Calculated properties

r2SCAN meta-GGA run on FePd₂Ga [P4/mmm, tetragonal] finished: DOS near E_F (about ±0.2 eV) = 0.746 states/eV per atom, average Fermi velocity = 2.695 10⁵ m/s, spin polarization ratio near the Fermi energy = -69.19 %, maximum atom-resolved spin moment = 3.216 μ_B, orbital part of the moment on the most strongly magnetic element = 0.043 μ_B
r2SCAN meta-GGA run on NbMo2CrN2 [P4mm] (remark: doubtful) finished: DOS near E_F (about ±0.2 eV) = 0.441 states/eV per atom, spin polarization ratio near the Fermi energy = 21.89 %, maximum atom-resolved spin moment = 2.739 μ_B
DFT (PBEsol) run on RuCo3CuAl3 [P4mm] finished: DOS near E_F (about ±0.2 eV) = 0.648 states/eV per atom, spin polarization ratio near the Fermi energy = -28.22 %, maximum atom-resolved spin moment = 1.673 μ_B
r2SCAN meta-GGA run on InTaNi₂ [P4/mmm, tetragonal], lattice parameters set to AlTaNi₂ values finished: DOS near E_F (about ±0.2 eV) = 0.725 states/eV per atom, average Fermi velocity = 4.672 10⁵ m/s, G_Hill = 64.77 GPa, modulus of elasticity (Hill average) = 181.2 GPa, C11 = 316.8 GPa, C12 = 283.0 GPa
SCAN run on Pb₃HgTe₄ [P4/mmm, tetragonal], 4 GPa (remark: doubtful: the average over energy may be far from the value at the Fermi level itself, and can even change the other way) finished: DOS near E_F (about ±0.2 eV) = 0.321 states/eV per atom
r2SCAN meta-GGA run on Ta₂Co₃NiSi₄ [C222, orthorhombic], lattice parameters set to Hf₂Co₃NiSi₄ values finished: DOS near E_F (about ±0.2 eV) = 0.703 states/eV per atom, G_Hill = 86.44 GPa, modulus of elasticity (Hill average) = 224.3 GPa, VRH Poisson's ratio = 0.297, polycrystalline P-wave velocity = 5.778 km/s, transverse acoustic velocity v_T in polycrystalline form = 3.103 km/s
rev-vdW-DF2 run on ordered InSbS₁.₅Te₁.₅ [P2/m, monoclinic], +2.4% shear, axes [100] and [010] finished: DOS near E_F (about ±0.2 eV) = 0.229 states/eV per atom, strain energy E_s = 1.218 meV atom⁻¹, shear stress τ = 0.586 GPa
AM05 run on Pt₂Si₃ [P6₃/mmc, hexagonal] finished: DOS near E_F (about ±0.2 eV) = 0.285 states/eV per atom